DFT results

silicon-I, B_Si–Te_Si complex, charge 0, spin 1/2, about Cs symmetry, nucleus: Te with 1 B at 2.40 Å and 3 Si at 2.64 to 2.66 Å, part of the defect, 2.66 Å from the atom with the most spin by DD-PBE0 on HSE06 geometries (remark: the cell is far too small for this state; sensitive to the k-mesh; the isotropic part lacks core polarization) => isotropic ¹²⁵Te hyperfine coupling a -2833 MHz, anisotropic ¹²⁵Te hyperfine constant b (A∥ = a + 2b) -7.02 MHz